Computed values

According to optPBE-vdW, La₃NiIn₃Ge₂ (P-62m, No. 189) (remark: doubtful: it includes the strain energy of another functional's geometry) has a formation energy of -0.64 eV per atom.
According to PET-OMAD-S (machine-learned potential), KAuC₂ (P4/mmm, No. 123) has a formation energy of 0.25 eV per atom.